Computed values

r²SCAN gives tetragonal Cs2OsO2F4 (I4/mmm) a m*_DOS (electrons) of 7.4 mₑ, an effective DOS Nc (T = 300 K) of 5e+20 per cm³, an energy separation to the next conduction band of 0.00 eV, a mh* of 41 mₑ, a density of states effective mass of holes of 31 mₑ and a hole effective density of states (Nv) at 300 K of 4.2e+21 per cm³.

r²SCAN gives hexagonal Ca2Au3Bi intermetallic (P6/mmm) an unscreened Drude plasma frequency ħω_p of 4.58 eV, a smallest principal Drude plasma energy ħω_p of 3.93 eV, a lowest plasmon excitation energy of 2.00 eV, an energy width of the transparent range above the plasmon of 0.00 eV, a quasi-static Q_LSPR (−ε1/ε2) at 633 nm of 0.29 and a solar-weighted absorptance of an optically thick sample of 43 %.

r²SCAN gives BaAg3In4 (P4/mmm) a bulk modulus of 52 GPa.

r2SCAN+rVV10 predicts that monoclinic rubidium tetraiodozincate (Rb2ZnI4) (P21/m) has an electron effective mass along b of 0.38 mₑ, an effective mass of electrons at an angle of 13° to the crystallographic c axis of 0.41 mₑ and a mn* at 13° to the bc-plane normal of 0.82 mₑ.